Computed values

Calculations on S-site Hf in free-standing 2H-MoS2 single layer with rev-vdW-DF2 (remark: not checked against measurements) yield a formation energy when neutral (from hcp Hf and α-S) of 2.71 eV.

Calculations on Sn on W's site in free-standing monolayer 2H-WS2 with r²SCAN+rVV10 (remark: a lower bound, as the guest's own compounds aren't counted; not checked against measurements) yield a defect formation energy in the neutral charge state, W-rich limit, α-Sn reference of 5.31 eV and a defect formation energy in the neutral charge state, S-rich limit, α-Sn reference of 2.77 eV.

With HSE, we obtain for the V-on-W substitutional defect in freestanding 1L-WSe2 (2H, biaxial strain ε = +2%) (remark: a hybrid suits the metal reservoir poorly; a lower bound, as the guest's own compounds aren't counted; not checked against measurements) an energy of formation when neutral, tungsten-rich, taking vanadium from its bcc crystal of -0.29 eV and an energy of formation when neutral, selenium-rich, taking vanadium from its bcc crystal of -2.20 eV.

Calculations on an adatom of Hf on free-standing monolayer 2H-MoSe2 with r²SCAN+rVV10 (remark: the same atoms are lower as another defect; not checked against measurements) yield a neutral formation energy referenced to hcp Hf of 4.23 eV.

With HSE, we obtain for substitutional Zr–Te vacancy complex, with Zr at the Mo site, in freestanding monolayer 2H-MoTe2 (remark: not checked against measurements) a formation energy when neutral (from hcp Zr, bcc Mo and solid Te) of 1.23 eV.